First-principles data

At the r2SCAN level, YCu$_{2}$Al (space group No. 225) shows a volume-normalized absorption cross section of a small nanosphere in water (400–700 nm) of 18 μm²/μm³ and a volume-normalized absorption cross section of a small nanosphere in water (700–1350 nm) of 6.7 μm²/μm³.

At the r2SCAN level, Y$_{6}$Rh$_{2}$Al (space group No. 71) shows an unscreened free-electron (Drude) plasma energy of 1.69 eV, a minimum unscreened plasma energy over polarizations of 1.49 eV, an energy of the lowest-lying plasmon of 11.97 eV, a plasmonic quality factor −ε$_{1}$/ε$_{2}$ at 633 nm of 0.04, an absorptance averaged over the solar spectrum in the opaque limit of 43 % and a light transmittance τ$_{v}$ of a 10 nm layer of 24 %.